Calculated properties

DFT-LDA predicts that NbSiO4 (space group Cmmm) has an electronic density of states near the Fermi level (within about 0.2 eV) of 0.198 states/eV per atom.
PW91 gives ordered Zr₀.₂₅Ti₀.₇₅Si₀.₇₅Ge₀.₂₅ (space group Pm, #6) (remark: doubtful: it includes the strain energy of another functional's geometry) an E_form of -0.73 eV per atom.
CHGNet 0.3.0 (machine-learned potential) gives fluorite-type cobalt disilicide ((001)-plane biaxial strain: +1.2%) (remark: without LO-TO splitting) a highest-frequency Γ mode without LO–TO splitting of 262 cm⁻¹.
DFT (PBEsol) predicts that YLuAl₂O₆ (space group P3̄m1, #164) ((0001)-plane biaxial strain: -1.2%) (remark: without LO-TO splitting) has a highest-frequency Γ mode without LO–TO splitting of 827 cm⁻¹.
TPSS predicts that LaScAl₂O₆ (space group Fm3̄m, #225) (remark: doubtful: it includes the strain energy of another functional's geometry) has an E_form of -3.19 eV per atom.
DFT (PBEsol) predicts that Ge₂SiC (space group Cm, #8) has a cell volume per atom of 15.9 Å3/atom.
AM05 predicts that an isolated sheet of indium(II) sulfide (uniaxial strain ε_xx = -1.2%, x ∥ shortest lattice vector) (remark: doubtful) has a reciprocal of the direction-averaged inverse hole effective mass of 3.558 m_0.
r2SCAN meta-GGA predicts that InAl2AsSb2 (space group I-4m2) (remark: doubtful: it includes the strain energy of another functional's geometry) has an E_form of -0.33 eV per atom.
PBE+D3(BJ) gives cubic aluminum monophosphide ((001)-plane biaxial strain: -0.8%) a CBM effective mass of 0.32 m_0.
MACE-MPA-0 (machine-learned potential) gives ordered Zn₀.₅Hg₀.₅Te (space group P4/mmm, #123) an incompressibility of 46 GPa.
DFT-LDA gives La2Mn3AuSi4 (space group P-4m2) an E_form of -0.53 eV per atom.
r2SCAN meta-GGA predicts that TaW₆ (space group C2/m, #12) ((001)-plane biaxial strain: -2.4%) has a distance from W to its farthest first-shell neighbor of 2.780 Å and a strain perpendicular to the (001) plane of 2.009 %.
revPBE predicts that CeAg₂Ga₂ (space group I4/mmm, #139) has a largest local spin magnetic moment μ_spin of 0.625 Bohr magnetons.
optB88-vdW predicts that ordered Hf₀.₂₅Zr₀.₇₅O₂ (space group Cmmm, #65) (pressure: 6 GPa) has a CBM effective mass of 0.82 m_0.
DFT (PBE) predicts that ordered Hf₀.₅Ti₀.₅O₂ (space group Cm, #8) ((010)-plane biaxial strain: +1%) (remark: doubtful) has a CBM effective mass of 4.13 m_0.
rev-vdW-DF2 gives Ti₂TaMoSe₈ (space group Pmm2, #25) ((010)-plane biaxial strain: +2.4%) an electronic density of states near the Fermi level (within about 0.4 eV) of 0.567 states/eV per atom, a ΔE vs. the undeformed cell of 12.91 meV atom⁻¹ and a mean in-plane normal stress in the tension-positive convention of 3.940 GPa.